PET-OMat-S (machine-learned potential) gives the (100) face of intermetallic MoIrAl in Imma (13.7 Å slab) a γ_surf of 1.8 J/m². r2SCAN meta-GGA predicts that the (100) face of InGaBSb3 in Imm2 (6.2 Å slab) (remark: doubtful) has a WF of 4.7 eV. r²SCAN+D3(BJ) gives the (100) face of hafnium zirconium nitride HfZrN2 in Pmmn (14.1 Å slab) a γ_surf of 3.0 J/m². SevenNet-l3i5 (machine-learned potential) predicts that YRhPdZn in F-43m (remark: without LO-TO splitting) has an ω_max(Γ) of 186 cm⁻¹. HSE06 hybrid DFT gives Bi_Te in SrTeO3 (strontium tellurite) in P2_1/c (substitution level 1/8) a cell parameter a of 6.840 Å, a unit-cell edge length b of 7.234 Å, a lattice constant c of 8.681 Å, a mean dopant–neighbour distance over the 3 closest atoms of 2.021 Å and a volume change per atom of 0.374 %. HSE06 hybrid DFT gives V_Cu[0] (site 5 of 6) in intermetallic Mg3Cu8Zn in Cm (36 atoms per supercell) a D(E) averaged from about 0.4 eV below to about 0.4 eV above E_F of 0.272 states/eV per atom. HSE06 hybrid DFT gives the (101) face of scandium nickel aluminum nitride ScNiAlN in P4/nmm (9.4 Å slab) (remark: doubtful: it includes the strain energy of another functional's geometry) a γ_surf of 1.5 J/m². DFT (PBEsol) predicts that the (100) face of rubidium lithium tungsten oxide RbLiWO4 in I-4 (11.5 Å slab) has a calculated E_g (direct) of 4.609 eV.